First-principles data

[HSE06+BSE] MgCN2 in R-3m, -2.4% uniaxial strain along [11-20]: electron–hole binding energy of the lowest direct excitonic state = 1.512 eV, refractive index at λ = 589 nm from the Bethe–Salpeter equation = 1.942
[HLE17] Cd5HgTe6 in P31m: effective mass of electrons = 0.10 m₀
[PET-MAD-S 1.6 (machine-learned potential)] Li2CaSiSe4 in I-4: minimum optical phonon frequency ω_min at the Γ point (imaginary modes negative) = 56.67 cm⁻¹
[DFT-HSE06] Mg4ZnCdSe6 in C2/m (remark: doubtful): effective mass of electrons = 0.26 m₀
[DFT-PBEsol] Ba3MgGe2 in Pn-3m (remark: doubtful: the cell and its end members may not have kept one structure): mixing energy relative to Mg2Ge and Ba2Ge in the Fm-3m structure = 127.1 meV per atom
[DFT (LDA)] InSnI2Br in Cm (remark: doubtful: it relaxed to a cell whose proportions differ from the given one's by over 8%): atomic volume = 35 Å³/atom
[DFT-HSE06] W2V3MoCr2 in I4mm: B0 = 267 GPa
[DFT (LDA)] Hf2Te in I4/mmm, keeping the Ti2Te lattice: electronic density of states near the Fermi level (within about 0.2 eV) = 0.655 states/eV per atom, average vF = 5.412 10⁵ m/s
[DFT-r2SCAN] Y4GePTe2 in P2/m: average distance from Y to its 6 nearest neighbors = 3.000 angstrom
[DSH] Al2SnSe in I-42d: calculated Eg = 1.6 eV
[DFT-r2SCAN] TiRu2NiAl2 in Cmmm (remark: without LO-TO splitting): highest optical phonon frequency at Γ = 359 cm⁻¹
[DFT-PBEsol] Ta3WCo2 in Fmm2, -1.5% biaxial strain parallel to (001): atomic volume = 15 Å³/atom
[DFT-PBEsol] BaYAgSTeSe in Cmc21: B0 = 50 GPa
[DFT-PBEsol] LuNiZn4 in P-6m2: B0 = 111 GPa
[DFT-PBEsol] Ti4MoAl in P4/mmm, on the lattice of V4MoAl: electronic density of states near the Fermi level (within about 0.2 eV) = 1.127 states/eV per atom, intraband plasma frequency ωp (isotropic average) = 5.039 eV, Drude ħω_p (ab-plane component) = 6.029 eV, product of resistivity and electron mean free path, averaged over directions = 7.091 10⁻¹⁶ Ω m², resistivity–mean free path product in the basal plane = 5.031 10⁻¹⁶ Ω m², ρ × λ parallel to the c axis = 39.08 10⁻¹⁶ Ω m²
[SevenNet-l3i5 (machine-learned potential)] CoNi3Pd2 in P2/m (remark: without LO-TO splitting): highest optical phonon frequency at Γ = 278 cm⁻¹
[SCAN] wurtzite BeO, +1.5% biaxial strain parallel to (11-20): calculated Eg = 8.3 eV [measured: unstrained BeO (P63mc): band gap = 10.6 eV]
[AM05] CuInSiTe4 in I-4: atomic volume = 31 Å³/atom
[r2SCANh] TeP2O6F2 in P-3, -1% biaxial strain in the (0001) plane: calculated Eg = 5.1 eV
[HISS] KAgSiF6 in P312, keeping the RbAgSiF6 lattice: calculated Eg = 6.3 eV
[DFT-r2SCAN] SnCd4SeTe4 in R3m: atomic volume = 36 Å³/atom
[DFT-PBEsol] Pb4ZnS3Se2 in R3m (remark: doubtful: the gap is so narrow that the bands may be crossed or inverted): calculated Eg = 0.1 eV
[PBEsol+D3(BJ)] InGa3N4 in R3m (remark: doubtful: it includes the strain energy of another functional's geometry): formation energy = -0.5 eV atom⁻¹
[DFT-r2SCAN] Ga2AlP2As in P3m1, +1.2% biaxial strain in the (0001) plane: atomic volume = 21 Å³/atom